Simulation summary

Crystal & Symmetry & Case & experimental value & Theory & Remark & Result \\
\hline
rhombohedral Al4C3 & R-3m & +3.38% shear strain between [1-100] and [0001] & unstrained Al4C3 (R-3m): refractive index = 2.7 (at 589 nm, single value) & DFT-r2SCAN & - & lowest zone-center optical phonon frequency (negative if imaginary) 174.7 cm-1; mean high-frequency relative permittivity 7.260; directionally averaged long-wavelength refractive index 2.695 \\
wurtzite BeTe & P63mc & -0.75% biaxial strain in the (11-20) plane & - & WC & - & average volume per atom 21.9 A^3/atom \\
YLuTi2N2O4 & C2 & - & - & DFT-PBEsol & - & heat of formation -2.76 eV/atom \\
chalcopyrite CuAlS2 & - & +3% [001] uniaxial strain, lateral dimensions fixed & unstrained CuAlS2 (chalcopyrite, I-42d): band gap = 3.49 eV & DFT-HSE06 & - & computed lowest direct band-gap energy E_dir 3.021 eV \\
Hf2ZrVN4 & Pmm2 & on the lattice of Hf2ZrTaN4 & - & DFT-PBEsol & - & electronic density of states near the Fermi level (within about 0.2 eV) 0.472 states/eV per atom \\
Pd3CuZn2 & P4/mmm & - & - & DFT-r2SCAN & - & average volume per atom 13.6 A^3/atom \\
PbTiTeO6 & P312 & - & - & DFT-PBEsol & - & elastic constant C13 58.57 GPa; elastic constant C33 105.1 GPa; elastic constant C44 39.47 GPa; Poisson's ratio (Hill) 0.314; longitudinal acoustic velocity (polycrystalline average) 5.012 km/s; transverse elastic wave velocity in the polycrystal 2.610 km/s \\
ZrMoZn4 & F-43m & +0.5% (111) biaxial strain & - & PET-OMat-S (machine-learned potential) & - & average volume per atom 15.4 A^3/atom \\
YAgS2 & P3m1 & - & - & DFT-PBEsol & without LO-TO splitting & top zone-centre optical mode 321 cm-1 \\
HfPtCuIn & F-43m & - & - & PET-OMAD-S (machine-learned potential) & - & shear modulus (VRH average) 38.26 GPa; isotropic Young's modulus in the Voigt–Reuss–Hill (VRH) scheme 106.0 GPa; elastic constant C11 172.9 GPa; elastic constant C12 144.3 GPa; elastic constant C44 72.05 GPa; Poisson's ratio (Hill) 0.385 \\
ordered Sn0.125Si0.875 & Cm & - & - & r²SCAN0 & - & computed band-gap energy 1.58 eV \\
Sc2In3AlN6 & C2/m & - & - & DFT-r2SCAN & - & lowest zone-center optical phonon frequency (negative if imaginary) 118.0 cm-1; mean κ_lat (T = 300 K) 6.059 W/(m K); lattice thermal conductivity (κ_xx + κ_yy + κ_zz)/3 at room temperature with one isotope per element 6.061 W/(m K) \\
SnGe4Si & Imm2 & 3 GPa & - & optB88-vdW & - & lowest zone-center optical phonon frequency (negative if imaginary) 56.20 cm-1 \\
CaCd2O3 & P-3m1 & - & - & WC & - & average volume per atom 13.1 A^3/atom \\
AuMgBi & R-3m & - & - & MS-PBEl & - & computed band-gap energy 0.00 eV \\
LaZnCd & P63/mmc & - & - & DFT-r2SCAN & doubtful: the cell and its end members may not have kept one structure & mixing energy relative to LaCd2 and LaZn2 in the P6/mmm structure 24.82 meV/atom \\